Calculated properties

Sn3Se2Te (P-3m1), Cl substituting for Te, 1 in 4
functional: PBEsol
remark: doubtful
substitutional energy: -0.11 eV

TiSi, (001) film, about 10 Å thick, with Cu for the outermost Si
functional: PBE
net spin moment: 0.09 μB/atom

CsCl-type LaZn (Pm-3m, no. 221), (110) facet, film thickness 10.6 Å
functional: r²SCAN
vacuum work function: 2.91 eV

ordered Hf0.5Zr0.5STe (Pm, no. 6), atomically thin sheet, 1 layer thick
functional: PBE+D3(BJ)
vacuum work function: 4.63 eV

ordered Ga0.4Al0.6As0.2Sb0.8 (R3m, no. 160), (11-20) facet, film thickness 6.4 Å
functional: PBEsol
surface energy: 0.63 J m⁻²

Li (Im-3m, no. 229), neutral lithium vacancy, calculated in a cell of 54 atoms
functional: PBEsol
density of electronic states g(E) within roughly 0.4 eV on either side of the Fermi level: 0.487 states/eV per atom

Be2Zn3CdTe6 (P1)
functional: PBE
effective mass of electrons: 0.13 mₑ

Sn2GeSeTe2 (P3m1, no. 156)
functional: PBE
elastic stiffness constant C13: 19.19 GPa
elastic stiffness constant C33: 31.84 GPa
elastic stiffness constant C44: 20.99 GPa
Hill-averaged Poisson ratio: 0.239

ordered GaP0.5Sb0.5 (R3m, no. 160)
functional: LDA
density of electronic states g(E) within roughly 0.4 eV on either side of the Fermi level: 0.054 states/eV per atom

TiWSi4 (F222, no. 22), (110) facet, film thickness 6.1 Å
functional: PBEsol
vacuum work function: 4.35 eV

Li3As (Fm-3m, no. 225), (110) facet, film thickness 19.5 Å
functional: TPSS
EA: 2.63 eV

NaCl-type ScC, neutral scandium vacancy, calculated in a cell of 54 atoms
functional: PBEsol
density of electronic states g(E) within roughly 0.4 eV on either side of the Fermi level: 0.699 states/eV per atom

FePtNi2 (Cmmm, no. 65)
functional: PET-OMat-S (machine-learned potential)
modulus of rigidity (Hill average): 90.35 GPa
Young's modulus E in the Hill approximation: 233.2 GPa

Cs3ScV2O8 (P-3m1, no. 164), neutral cesium vacancy (12-fold site), 28-atom host supercell, chemical potentials taken from the elemental phases
functional: AM05
remark: doubtful: it includes the strain energy of another functional's geometry
E_form: 4.06 eV

Ni2Al5 (R-3m, no. 166), (11-20) facet, film thickness 4.3 Å
functional: r²SCAN
remark: doubtful: the k-mesh, or the interpolation on it, may be too coarse
density of electronic states g(E) within roughly 0.2 eV on either side of the Fermi level: 0.546 states/eV per atom

n = 2 Ruddlesden–Popper Sr3Ti2O7, neutral oxygen vacancy (site 3 of 3), 48-atom host supercell, chemical potentials taken from the elemental phases
functional: PBE
E_form: 4.94 eV

EuZn3 (Fm-3m)
functional: PBEsol
net spin moment: 1.70 μB/atom

rock-salt YP (Fm-3m), La substituting for Y, 1 in 16
functional: r2SCAN+SOC
remark: doubtful: the k-mesh, or the interpolation on it, may be too coarse
density of electronic states g(E) within roughly 0.4 eV on either side of the Fermi level: 0.073 states/eV per atom

SnC (Pnnm, no. 58), substitutional arsenic on the tin site, with 6.25% arsenic
functional: PBE
density of electronic states g(E) within roughly 0.4 eV on either side of the Fermi level: 0.165 states/eV per atom

ordered PdGe0.5Si0.5 (P2_1/m, no. 11), (001) facet, film thickness 12.6 Å
functional: PBE
average nearest-neighbor distance: 2.465 Å
film thickness t from the outermost nuclear positions: 11.61 Å
smallest interatomic separation: 2.417 Å

ordered Ge0.75Sn0.25 (C2/m, no. 12)
functional: PBE
density of electronic states g(E) within roughly 0.4 eV on either side of the Fermi level: 0.114 states/eV per atom

NiSi2, (111) surface slab, t ≈ 9 Å, outermost Si atoms replaced with Cu
functional: PBEsol
density of electronic states g(E) within roughly 0.2 eV on either side of the Fermi level: 0.385 states/eV per atom

w-BN, (11-20) facet, film thickness 5.1 Å
functional: PBEsol
VBM depth below vacuum: 6.61 eV

MnMoO4 (P2/c, no. 13), (001) facet, film thickness 4.7 Å
functional: PBE
remark: not the ground state
net spin moment: 0.67 μB/atom